At the r²SCAN level, copper-site ruthenium (5-fold site) in mcbirneyite (Cu3V2O8) (1 in every 6 substituted) shows an a-axis length of 5.152 Å, a unit-cell edge length b of 5.235 Å, a c lattice constant of 6.499 Å, an avg. dopant–NN distance (5 neighbors) of 1.985 Å and a change in cell volume per atom of -3.020 %. At the r²SCAN level, Ti5InGa2 (I4/mcm) shows an a-axis length of 6.913 Å and a c lattice constant of 11.53 Å. According to r²SCAN, scheelite-type ScVO4 (I41/a) has an a-axis length of 4.851 Å and a c lattice constant of 10.62 Å. At the r²SCAN level, zirconium-site lutetium in ordered Hf0.25Zr0.25Ti0.5Si2 (Pmm2, No. 25) (1 in every 4 substituted) shows an a-axis length of 3.604 Å, a unit-cell edge length b of 3.614 Å, a c lattice constant of 14.17 Å, an avg. dopant–NN distance (10 neighbors) of 2.817 Å and a change in cell volume per atom of 0.505 %. At the HSE06 level, oxygen-site chlorine (site 1 of 4) in KLa2TaO6 (C2/m, No. 12) (1 in every 24 substituted) shows an a-axis length of 12.87 Å, a unit-cell edge length b of 5.863 Å, a c lattice constant of 8.955 Å, an avg. dopant–NN distance (4 neighbors) of 2.743 Å and a change in cell volume per atom of 2.804 %. According to PBEsol, Se substituting for Si (site 4 of 4) in SiO2 (C2) (12.5% Se) has an a-axis length of 7.725 Å, a unit-cell edge length b of 11.25 Å, a c lattice constant of 4.880 Å, an avg. dopant–NN distance (4 neighbors) of 1.849 Å and a change in cell volume per atom of -2.909 %. At the r²SCAN level, ordered Cd0.5Zn0.5Se0.875Te0.125 (P3m1, No. 156) shows an a-axis length of 4.188 Å and a c lattice constant of 27.85 Å. At the r²SCAN level, Y5Ru2Au (Fmmm, No. 69) shows an a-axis length of 10.70 Å, a unit-cell edge length b of 10.73 Å and a c lattice constant of 13.52 Å. According to r²SCAN, sulfur-site bromine (next to 2 Cr and 1 Sb) in CrSbS3 (Pnma, No. 62) (1 in every 24 substituted) has an a-axis length of 9.049 Å, a unit-cell edge length b of 3.607 Å, a c lattice constant of 13.05 Å, an avg. dopant–NN distance (3 neighbors) of 2.802 Å and a change in cell volume per atom of 2.012 %. At the r²SCAN level, FeNi9Zn2 (P4/mmm, No. 123) shows an a-axis length of 3.530 Å and a c lattice constant of 10.55 Å. According to r²SCAN, zinc-site mercury in ZnAs2 (P4_32_12, No. 96) (1 in every 16 substituted) has an a-axis length of 5.394 Å, a c lattice constant of 19.43 Å, an avg. dopant–NN distance (4 neighbors) of 2.614 Å and a change in cell volume per atom of 1.027 %. According to r²SCAN, Ta4FeCo (I422) has an a-axis length of 6.043 Å and a c lattice constant of 5.053 Å. At the r²SCAN level, LaAg2Sn2 (I4/mmm, No. 139) shows an a-axis length of 4.565 Å and a c lattice constant of 11.85 Å. In experiments on Nb2O5 (phase not stated), the density is 4.55 g/cm³. At the r²SCAN level, Nb2O5 (P-1, No. 2) shows an a-axis length of 3.823 Å, a unit-cell edge length b of 3.976 Å, a c lattice constant of 6.728 Å, a crystal density of 4.501 g/cm^3, a mean NN distance of 1.857 Å and an average distance from Nb to its 6 nearest neighbors of 2.010 Å. According to r²SCAN, Cu2HgSiSe4 (I-42m, No. 121) has an a-axis length of 5.754 Å and a c lattice constant of 10.88 Å. At the r²SCAN level, As substituting for O (next to 1 Ti) in Ruddlesden-Popper Sr2TiO4 (I4/mmm) (1 in 20) shows an a-axis length of 3.917 Å, a c lattice constant of 12.98 Å, an average nearest-neighbor distance at the doped site of 2.545 Å and a change in cell volume per atom of 4.678 %. At the r²SCAN level, tellurium-site selenium in Cu3TaTe4 (P-43m, No. 215) (1 in every 16 substituted) shows an a-axis length of 5.944 Å, an avg. dopant–NN distance (4 neighbors) of 2.465 Å and a change in cell volume per atom of -0.869 %. According to r2SCAN+D3(BJ), HfTe (P4/nmm, No. 129) has an a-axis length of 3.702 Å and a c lattice constant of 7.191 Å. At the r²SCAN level, In substituting for Cd (site 2 of 3) in ZnCdTe2 (P3m1) (16.7% In) shows an a-axis length of 4.453 Å, a c lattice constant of 22.55 Å, an avg. dopant–NN distance (4 neighbors) of 2.983 Å and a change in cell volume per atom of 1.323 %. At the r2SCAN+rVV10 level, ordered MoSe0.5Te1.5 (P1, No. 1) shows an a-axis length of 3.480 Å, a unit-cell edge length b of 6.026 Å and a c lattice constant of 14.42 Å. According to r²SCAN, sulfur-site phosphorus (4-fold site) in MgMnBi2S4Br2 (C2/m, No. 12) (1 in every 12 substituted) (remark: not the ground state) has an a-axis length of 12.71 Å, a unit-cell edge length b of 3.919 Å, a c lattice constant of 9.606 Å, an avg. dopant–NN distance (4 neighbors) of 2.607 Å and a change in cell volume per atom of -0.118 %. At the r²SCAN level, WTi2SiC4 (Pm, No. 6) shows an a-axis length of 5.763 Å, a unit-cell edge length b of 3.224 Å and a c lattice constant of 10.63 Å. At the r2SCAN+rVV10 level, sulfur-site antimony (site 1 of 2) in ordered PbS0.5Se0.25Te0.25 (Pm, No. 6) (1 in every 8 substituted) shows an a-axis length of 4.369 Å, a unit-cell edge length b of 4.390 Å, a c lattice constant of 12.30 Å, an avg. dopant–NN distance (6 neighbors) of 3.098 Å and a change in cell volume per atom of 0.291 %. According to r²SCAN, TiSn3S6Se2 (R-3m) has an a-axis length of 7.534 Å and a c lattice constant of 17.45 Å.